{"formula": "Si(CH3)3Cl(ads) on clean W(110)", "case": "0.88 intact molecules per nm²", "xc": "r²SCAN+rVV10", "remark": "at best metastable, as a reacted form is lower in r2SCAN+rVV10", "shortest bond from adsorbate Cl to surface W [Å]": 2.64, "largest change in Si-Cl bond length on adsorption [Å]": 0.068, "largest change in Si-C bond length on adsorption [Å]": -0.010}